formula; case; method; minimum Ru–Ru bond length [angstrom]; max. Ru-Ru bond distance [angstrom]; distance from surface Ru to the bonded N atom of the adsorbate [angstrom]
pristine ruthenium (0001) substrate; "surface Ru atom (bonded to 9 Ru, and to N of the adsorbate; 0.1 Å above the adsorbate-free surface's top heavy atom) beside intact adsorbed NEt3, coverage 0.99 × 10¹⁴ cm⁻²"; r²SCAN+rVV10; 2.64; 2.73; 2.38